First-principles data

* Cr2RhB2 in Pnnm, #58: PBE formation energy from the elements -0.36 eV/atom
* InB5N6 in P-6m2, #187: optB88-vdW (remark: doubtful: it includes the strain energy of another functional's geometry) formation energy from the elements 0.17 eV/atom
* CsMn2P2 in I4/mmm, #139: PBEsol (remark: doubtful: it includes the strain energy of another functional's geometry) formation energy from the elements -0.50 eV/atom
* Hf2TiCN2 in I4mm, #107: LAK (remark: doubtful: it includes the strain energy of another functional's geometry) formation energy from the elements -1.57 eV/atom
* ordered In1.5Ga0.5O3 in R-3, #148, 50% unlike-species pairs, R-3 ordering: MACE-MPA-0 (machine-learned potential) formation energy from the elements -1.76 eV/atom
* Ta2RuN3 in P3: r²SCAN formation energy from the elements -0.72 eV/atom
* SrAl2SnO6 in R32, #155: PW91 (remark: doubtful: it includes the strain energy of another functional's geometry) formation energy from the elements -2.52 eV/atom
* ordered In0.375Al0.625Sb in Cm, #8: r²SCAN (remark: doubtful: it includes the strain energy of another functional's geometry) formation energy from the elements -0.25 eV/atom
* ordered W0.5Mo0.5Se0.5Te1.5 in P3m1, #156: PBE (remark: doubtful: it includes the strain energy of another functional's geometry) formation energy from the elements -0.26 eV/atom
* Cd2Hg3ZnTe6 in P3m1, #156, 30% unlike-species pairs, P3m1 ordering: PET-OMAD-S (machine-learned potential) formation energy from the elements -0.25 eV/atom
* NiAl in P213, #198: MACE-MPA-0 (machine-learned potential) formation energy from the elements -0.63 eV/atom; vs measured: NiAl (Pm-3m): formation enthalpy -118.5 kJ/mol (298 K)
* ordered Cd0.6Zn0.4O in I4/mmm, #139: LDA formation energy from the elements -1.25 eV/atom
* Sr2PbHfO6 in Fm-3m: LDA formation energy from the elements -2.89 eV/atom
* BiSbSe2Te in R3m, #160: optB88-vdW formation energy from the elements -0.24 eV/atom
* Hg7S5Se2 in I-4m2, #119: PBEsol formation energy from the elements -0.18 eV/atom
* Cu3Au-type PdCu3, initial space group: Pm-3m: PBEsol (remark: doubtful: it includes the strain energy of another functional's geometry) formation energy from the elements -0.08 eV/atom
* GaY3N4 in P-43m, #215: r²SCAN formation energy from the elements -1.28 eV/atom
* SnGePb4 in P3m1: PBE formation energy from the elements 0.20 eV/atom
* ScBN2 in P3m1, #156: PBEsol formation energy from the elements -0.82 eV/atom
* WSnSe4 in Pmn21, #31: LDA (remark: doubtful: it includes the strain energy of another functional's geometry) formation energy from the elements -0.27 eV/atom
* ordered W0.25Mo0.75N in P2/m, #10: BLYP (remark: doubtful: it includes the strain energy of another functional's geometry) formation energy from the elements -0.49 eV/atom
* Zr2NbMo2C5 in I4/mmm, #139: PBE formation energy from the elements -0.42 eV/atom
* AgCu3O8 in Amm2, #38: PBE+D3 (remark: doubtful: it includes the strain energy of another functional's geometry) formation energy from the elements 0.08 eV/atom
* ScVBC in Pmmn, #59: PBE formation energy from the elements -0.49 eV/atom